| Crystal | System | Theory | Remark | Result |
|---|---|---|---|---|
| an isolated pair of neutral Y and Cd atoms | lowest electronic state found, head-on collision, by centre-of-mass energy | scalar-relativistic MP2 | not checked against measurements | distance of closest approach (at 3000 eV) 0.4843 Å |
| C migration toward the Si-terminated (011) face of PtSi from below | axes b < a < c, 1.3 C atoms/nm², from its most stable site 2.37 to 4.73 Å deep to that up to 2.37 Å deep | rev-vdW-DF2 + harmonic transition-state theory | not checked against measurements | log10 of the rate constant in s⁻¹ (200 °C) 5.6; log10 of the rate constant in s⁻¹ (300 °C) 7.0; log10 of the rate constant in s⁻¹ (400 °C) 7.9 |
| rutile-structured TiO2 with 2 aluminum substituted for titanium and 1 missing oxygen atom per 8 formula units | lowest arrangement found, (101) film clamped to the lattice of MoO2, space group P1, the ideal rutile cell's axes, single domain at 0 K and fixed strain | DFT-PBEsol | the same calculation in r2SCAN+rVV10 missed its lab check; the cell is polar, so this may be a frozen ferroelectric's response; undoped rutile TiO2 comes out much too soft | mean static permittivity 65.2; static permittivity normal to the film 76.8; static permittivity along a 35.7; static permittivity along b 41.8; static permittivity along c 118 |
| Mo1 Si2 | step edge parallel to [001] between (110) terraces, C11b structure, unreconstructed, one layer high, from the vicinal (530) surface with terraces 9.0 Å wide | DFT-PBEsol | - | lowering of the step energy by relaxation (per period) 161 meV; number of missing neighbours per period (within 3.13 Å, beyond the terraces') 6; step period 7.82 Å; step height 2.26 Å |
| Al(N(CH3)2)Cp adsorbed on Al-terminated Al3Ti(110) | - | r²SCAN+rVV10//rev-vdW-DF2 | the same calculation in rev-vdW-DF2 missed its lab check | formation energy (against Al(s), CH4(g), NH3(g) and H2(g)) 6.22 eV |
| pristine TiN(100) | O atom (bonded to C, and to Ti of the surface; O-C 1.22 Å, O-surface Ti 2.14 Å; one of 2 alike) of intact adsorbed tricarbonyl(2,3-dimethylbutadiene)ruthenium, coverage 0.86 per nm² | PBEsol ΔSCF on r²SCAN+rVV10 geometries | not checked against measurements | core-level O 1s binding-energy shift (relative to O bonded to C in gaseous Ru(dmbd)(CO)3, after adding the adsorbate-free surface's work function) -3.91 eV |
| amorphous In-Ga-Zn oxide (In:Ga:Zn = 4:1:1) | In atom (bonded to 6 O; 3.95 Å from the defect) at interstitial H (charge -1; as H on metal; nearest metals In at 1.8 Å, Zn at 2.1 Å, In at 2.6 Å, Zn at 2.8 Å and In at 3.0 Å) | DFT-r2SCAN | not checked against measurements; a learned potential made the glass; usually not the lowest form at this charge; without the cell's charged background, about 0.2 eV higher per unit of positive charge; with the core hole its sign may differ | initial-state In 1s binding-energy shift (relative to its element's mean in the defect-free film) 0.27 eV; initial-state In 1s binding-energy shift (relative to the same atom without the defect) 0.09 eV |
| amorphous In-Ga-Zn oxide (In:Ga:Zn = 3:1:1) | O atom (bonded to 1 In and 2 Ga; 2.94 Å from the defect) at an O vacancy holding one H (charge +1; as H on metal; the missing O was bonded to 3 In; nearest metals In at 2.0 Å, In at 2.1 Å, In at 2.2 Å, In at 3.2 Å and Ga at 3.6 Å) | HSE06 on r²SCAN geometries | such values missed their lab check; a learned potential made the glass | quadrupole coupling C_Q of ¹⁷O 4.47 MHz |